Simulation summary

gaseous ZrBr2, name: zirconium dibromide | PBE0-D3(BJ)//ωB97X-D3(BJ) (remark: not a one-electron transition, so may not be a spectrum's first strong band) | IE_v: 7.45 eV
gaseous AlMe2(PH3), name: dimethyl(phosphine)aluminium | ωB97M-V//ωB97X-D3(BJ) (remark: not checked against measurements) | IE_v: 5.86 eV | adiabatic ionization energy: 5.09 eV | electron affinity at the fixed neutral geometry: 0.24 eV | adiabatic electron affinity: 0.66 eV | vertical electron detachment energy of the anion: 0.90 eV
gaseous IrOF3, name: trifluorooxoiridium | CCSD(T)//ωB97X-D3(BJ) (remark: not checked against measurements; spin-contaminated) | IE_v: 11.80 eV
gaseous SnH2(SiH3), name: dihydrido(silyl)tin | r²SCAN-D4//ωB97X-D3(BJ) (remark: not checked against measurements) | IE_v: 8.02 eV | adiabatic ionization energy: 7.31 eV | electron affinity at the fixed neutral geometry: 1.39 eV | adiabatic electron affinity: 2.13 eV | vertical electron detachment energy of the anion: 2.63 eV
gaseous GaCl2(OPh), name: dichloro(phenoxo)gallium | B2GP-PLYP-D3(BJ)//ωB97X-D3(BJ) (remark: not checked against measurements) | IE_v: 8.73 eV | adiabatic ionization energy: 8.28 eV | electron affinity at the fixed neutral geometry: 0.34 eV | adiabatic electron affinity: 1.85 eV | vertical electron detachment energy of the anion: 3.42 eV
gaseous LaBr2, name: lanthanum dibromide | ωB97M-V//ωB97X-D3(BJ) | IE_v: 5.95 eV
gaseous Ag(CNMe), name: (methyl isocyanide)silver | PBE0-D3(BJ)//ωB97X-D3(BJ) (remark: not checked against measurements) | IE_v: 5.75 eV | adiabatic ionization energy: 5.48 eV | electron affinity at the fixed neutral geometry: 0.18 eV | EA (adiabatic, anion made up of loosely associated fragments): 1.26 eV | negative-ion vertical detachment energy (ion made up of loosely held fragments): 1.55 eV
gaseous CFCl2Br, name: bromodichlorofluoromethane | PBE0-D3(BJ)//ωB97X-D3(BJ) | IE_v: 10.79 eV
gaseous P(CF3), name: (trifluoromethyl)phosphorus | CCSD(T)//ωB97X-D3(BJ) (remark: not checked against measurements) | IE_v: 10.65 eV | adiabatic ionization energy (AIE) including structural rearrangement of the cation: 8.30 eV | electron affinity at the fixed neutral geometry: 1.65 eV | adiabatic electron affinity: 1.81 eV | vertical electron detachment energy of the anion: 1.96 eV
gaseous GeHBr2, name: dibromogermyl radical | r²SCAN-D4//ωB97X-D3(BJ) (remark: not checked against measurements) | IE_v: 8.90 eV | adiabatic ionization energy: 8.03 eV | electron affinity at the fixed neutral geometry: 2.14 eV | adiabatic electron affinity: 3.00 eV | vertical electron detachment energy of the anion: 3.47 eV
gaseous IrMeF3, name: trifluoro(methyl)iridium | r²SCAN-D4//ωB97X-D3(BJ) (remark: not checked against measurements; a ground state's spin is unsure) | IE_v: 10.52 eV | adiabatic ionization energy: 9.59 eV | electron affinity at the fixed neutral geometry: 2.82 eV | adiabatic electron affinity: 3.39 eV
gaseous Si(vinyl)Cl3, name: trichloro(vinyl)silane | PBE0-D3(BJ)//ωB97X-D3(BJ) (remark: not checked against measurements) | IE_v: 10.54 eV | adiabatic ionization energy: 9.97 eV | adiabatic electron affinity: 0.45 eV | vertical electron detachment energy of the anion: 2.55 eV
gaseous SiF2(SH), name: difluoro(sulfanyl)silicon | CCSD(T)//ωB97X-D3(BJ) (remark: not checked against measurements) | IE_v: 9.19 eV | adiabatic ionization energy: 7.88 eV | electron affinity at the fixed neutral geometry: 1.51 eV | adiabatic electron affinity: 2.34 eV | vertical electron detachment energy of the anion: 3.04 eV
gaseous InCl2, name: indium dichloride | PBE0-D3(BJ)//ωB97X-D3(BJ) (remark: not checked against measurements) | IE_v: 9.13 eV | adiabatic ionization energy: 8.14 eV | electron affinity at the fixed neutral geometry: 2.63 eV | adiabatic electron affinity: 3.21 eV | vertical electron detachment energy of the anion: 3.61 eV
gaseous MoCl3Br, name: bromotrichloromolybdenum | PBE0-D3(BJ)//ωB97X-D3(BJ) (remark: not checked against measurements) | IE_v: 8.83 eV | adiabatic ionization energy: 8.68 eV | electron affinity at the fixed neutral geometry: 2.00 eV | adiabatic electron affinity: 2.72 eV | vertical electron detachment energy of the anion: 3.43 eV
gaseous SnF(OH)2, name: fluorodihydroxotin | CCSD(T)//ωB97X-D3(BJ) (remark: not checked against measurements) | IE_v: 9.57 eV | adiabatic ionization energy: 8.65 eV | electron affinity at the fixed neutral geometry: 2.65 eV | adiabatic electron affinity: 3.39 eV | vertical electron detachment energy of the anion: 4.02 eV
gaseous Sn(O)H, name: hydridooxotin | ωB97M-V//ωB97X-D3(BJ) (remark: not checked against measurements; spin-contaminated) | IE_v: 9.54 eV
gaseous Fe(PF3), name: (trifluorophosphine)iron | ωB97M-V//ωB97X-D3(BJ) (remark: not checked against measurements; a ground state's spin is unsure) | IE_v: 6.41 eV | adiabatic ionization energy: 6.29 eV | electron affinity at the fixed neutral geometry: 0.93 eV | adiabatic electron affinity: 1.08 eV
gaseous CF3COOH, name: trifluoroacetic acid | B2GP-PLYP-D3(BJ)//ωB97X-D3(BJ) | IE_v: 12.07 eV | adiabatic ionization energy: 11.55 eV
gaseous SF2Br, name: bromodifluorosulfur | CCSD(T)//ωB97X-D3(BJ) (remark: not checked against measurements) | IE_v: 10.36 eV | electron affinity at the fixed neutral geometry: 2.60 eV | adiabatic electron affinity: 3.65 eV | vertical electron detachment energy of the anion: 4.12 eV
gaseous Sn(hmds)2, name: bis(bis(trimethylsilyl)amido)tin | PBE0-D3(BJ)//ωB97X-D3(BJ) (remark: not checked against measurements) | IE_v: 7.47 eV | adiabatic ionization energy: 7.10 eV | electron affinity at the fixed neutral geometry: 0.65 eV | adiabatic electron affinity: 1.17 eV | vertical electron detachment energy of the anion: 1.47 eV
gaseous HfEt(NMe2)3, name: tris(dimethylamido)(ethyl)hafnium | PBE0-D3(BJ)//ωB97X-D3(BJ) (remark: not checked against measurements) | IE_v: 7.34 eV | adiabatic ionization energy (AIE) including structural rearrangement of the cation: 6.89 eV
gaseous Si3Cl8, name: octachlorotrisilane | B2GP-PLYP-D3(BJ)//ωB97X-D3(BJ) | IE_v: 9.90 eV | adiabatic ionization energy: 9.36 eV | adiabatic electron affinity: 1.51 eV
gaseous CH2NH2, name: aminomethyl radical | r²SCAN-D4//ωB97X-D3(BJ) (remark: not checked against measurements) | IE_v: 7.19 eV
gaseous InHCl2, name: dichlorohydridoindium | ωB97M-V//ωB97X-D3(BJ) (remark: not checked against measurements) | IE_v: 11.38 eV | adiabatic ionization energy: 10.53 eV | electron affinity at the fixed neutral geometry: 0.38 eV | adiabatic electron affinity: 1.70 eV | vertical electron detachment energy of the anion: 2.76 eV
gaseous AlCl3(NH3), name: amminetrichloroaluminium | B2GP-PLYP-D3(BJ)//ωB97X-D3(BJ) (remark: not checked against measurements) | IE_v: 10.85 eV | adiabatic ionization energy: 10.29 eV | electron affinity at the fixed neutral geometry: 0.14 eV | adiabatic electron affinity: 0.32 eV | vertical electron detachment energy of the anion: 0.38 eV
gaseous AlCl3(SMe2), name: trichloro(dimethyl sulfide)aluminium | B2GP-PLYP-D3(BJ)//ωB97X-D3(BJ) (remark: not checked against measurements) | IE_v: 10.67 eV | adiabatic ionization potential (cation consists of loosely bound fragments): 9.45 eV | EA (adiabatic, anion made up of loosely associated fragments): 1.14 eV | negative-ion vertical detachment energy (ion made up of loosely held fragments): 4.87 eV
gaseous ZrH2Cl, name: chlorodihydridozirconium | ωB97M-V//ωB97X-D3(BJ) (remark: not checked against measurements; a structure keeps a stray imaginary mode) | IE_v: 7.89 eV | adiabatic ionization energy: 7.49 eV | electron affinity at the fixed neutral geometry: 0.85 eV
gaseous B(NHMe)3, name: tris(methylamino)borane | B2GP-PLYP-D3(BJ)//ωB97X-D3(BJ) | IE_v: 8.16 eV
gaseous GeMe3(O2CH), name: (formato)trimethylgermane | B2GP-PLYP-D3(BJ)//ωB97X-D3(BJ) (remark: not checked against measurements) | IE_v: 10.38 eV | adiabatic ionization energy: 9.14 eV
gaseous Ga(OH), name: hydroxogallium | ωB97M-V//ωB97X-D3(BJ) (remark: not checked against measurements) | IE_v: 9.70 eV | adiabatic ionization energy: 9.63 eV
gaseous HfMe2, name: dimethylhafnium | PBE0-D3(BJ)//ωB97X-D3(BJ) (remark: not checked against measurements; the spin-orbit correction may lower a closed shell slightly too much) | IE_v: 6.52 eV | adiabatic ionization energy: 6.26 eV | electron affinity at the fixed neutral geometry: 0.37 eV | adiabatic electron affinity: 0.39 eV